First-principles data

compound & case & functional & remark & result \\
\hline
α-cristobalite SiO$_2$(101) functionalized with 4.9 NH$_2$ groups per square nanometer & reaction N-H* + InMe3 → N-InMe2* + CH4 (first ligand exchange), slab area 1.63 nm² per cell & r2SCAN+rVV10 & the surface is metastable, as it has a lower form & vacuum-referenced highest occupied level of the reacted slab once any volatile product has desorbed -5.42 eV; slab ε$_{LUMO}$ referenced to the vacuum level (after the step, any evolved gas removed) -0.88 eV; difference in surface-normal dipole per cell, reacted surface without any gaseous product minus the step's starting surface (positive towards the vacuum) -0.25 e Å \\
H/Si(100)-(2×1) with H-Si-Si-H dimers & etch step (*Si)2(*SiH)SiBr + HCl(g) → (*Si)2SiBrCl + *SiH2 (HCl breaking the Si-Si dimer bond), supercell cross-section 1.18 nm² & r2SCAN+rVV10 & its k-points omit Γ, so the gap may be too wide & highest occupied level of the slab relative to the vacuum level before reaction -5.45 eV; lowest unoccupied level of the slab relative to the vacuum level before reaction -3.78 eV; vacuum-referenced energy of the slab's highest occupied state after reaction and desorption of any volatile product -5.43 eV; position of the slab's lowest empty electronic level after the step and loss of any gaseous product (vacuum level set to zero) -3.70 eV \\
hydroxylated m-ZrO$_2$(-111) (4.5 bridging OH/nm²) after adsorption of 3.0 HF/nm² & 1.33 nm^2 surface supercell & r2SCAN+rVV10 & a rebuilt layer, which a real surface needn't reach & highest occupied energy level of the slab with respect to vacuum -7.06 eV; CBM of the slab vs. vacuum -2.67 eV \\
fluorinated bixbyite Y$_2$O$_3$(111), F areal density 3.1 × 10¹⁴ cm⁻² & 1.94 nm^2 surface supercell & HSE06-D3(BJ)//r2SCAN+rVV10 & - & highest occupied energy level of the slab with respect to vacuum -6.75 eV; CBM of the slab vs. vacuum -1.59 eV \\
β-Si$_3$N$_4$(0001) with 6.0 NH$_2$ and 6.0 NH per nm², after adsorbing 0.7 HCl per nm² & 1.50 nm^2 surface supercell & HSE06//r2SCAN+rVV10 & - & highest occupied energy level of the slab with respect to vacuum -5.68 eV; CBM of the slab vs. vacuum -1.04 eV \\
(111) surface of germanium with one H atop every top-layer Ge atom & 1.25 nm^2 surface supercell & HSE06//r2SCAN+rVV10 & - & highest occupied energy level of the slab with respect to vacuum -4.70 eV; CBM of the slab vs. vacuum -3.52 eV \\
aminated monoclinic HfO$_2$(001) (3.8 bridging NH$_2$/nm², 3.8 bridging OH/nm²) after adsorption of 0.9 HF/nm² & 1.05 nm^2 surface supercell & r2SCAN+rVV10 & a rebuilt layer, which a real surface needn't reach; the starting surface has a lower form & highest occupied energy level of the slab with respect to vacuum -4.88 eV; CBM of the slab vs. vacuum -0.72 eV \\
H-terminated Si(001)-(2×1) & neutral N atom on Si's site, slab area 2.36 nm² per cell & r2SCAN+rVV10 & its k-points omit Γ, so the gap may be too wide & highest occupied level of the slab (with N in the top atomic layer, without that site's H, relative to vacuum) -5.03 eV; lowest unoccupied level of the slab (with N in the top atomic layer, without that site's H, relative to vacuum) -3.68 eV \\